Calculated properties

orthorhombic Cu1 Lu1 S3 Sr1 (Cmcm, No. 63) was studied in r²SCAN, where its net magnetic moment equals 0.00 μB per atom.

triclinic Bi3 O32 V16 (P1, No. 1) was studied in r2SCAN+U (remark: the magnetic order is undecided), where its net magnetic moment equals 0.45 μB per atom.

Within r²SCAN, Cu2InAlSe2S2 (P1) is found to have a net magnetic moment of 0.00 μB per atom.

rhombohedral Ag7 Na6 (R3̄m, No. 166) was studied in r2SCAN+rVV10, where its net magnetic moment equals 0.00 μB per atom.

Within r²SCAN, orthorhombic Hg2 Mg1 Se3 (Imm2, No. 44) is found to have a net magnetic moment of 0.00 μB per atom.

hexagonal Cu1 La1 Si1 (P6₃/mmc, No. 194) was studied in GGA-PBEsol, where its net magnetic moment equals 0.00 μB per atom.

monoclinic Hf1 S5 Se1 Zr1 (Pm, No. 6) was studied in rev-vdW-DF2, where its net magnetic moment equals 0.00 μB per atom.

orthorhombic holmium aluminate (Pnma, No. 62) was studied in r2SCANh (remark: 4f moments left out), where its net magnetic moment equals 0.00 μB per atom.